Calculated properties

1. MgBeSi2P4(101) in No. 82, terminated by half a layer of Mg, with P and Si beneath, from the bulk band edges: HSE06 conduction band minimum below the vacuum level 3.82 eV
2. MgHfN2(21-34) in No. 166, MgHfN2-terminated, with MgHfN2 beneath, from the bulk band edges: HSE06 conduction band minimum below the vacuum level 2.58 eV
3. Mg3Ta6O11(01-11) in No. 164, terminated by half a layer of Mg, with Ta4O5 beneath, from the bulk band edges: r²SCAN conduction band minimum below the vacuum level 3.36 eV
4. Ag2Cu2TeO6 in C2/m, (110) surface, ending in Cu over 2 O, from the bulk band edges: r²SCAN conduction band minimum below the vacuum level 4.63 eV
5. Bi3AsSe3(001) in No. 11, Se-terminated, with BiAs beneath, from the bulk band edges: r²SCAN+rVV10 conduction band minimum below the vacuum level 4.26 eV
6. breathing pyrochlore CuInCr4S8(110), S-terminated, with CrS and CuInCr2S4 beneath, from the bulk band edges: HSE06 conduction band minimum below the vacuum level 4.46 eV
7. Mg2ScTaO6(11-20) in No. 146, O-terminated, with 2 O beneath, from the bulk band edges: r²SCAN conduction band minimum below the vacuum level 2.38 eV
8. Rb2ZrMo3O12 in C2/c, (110) surface, ending in O (out of RbMoO) over 2 O, RbMo (out of RbMoO) and RbO, from the bulk band edges: HSE06 conduction band minimum below the vacuum level 3.74 eV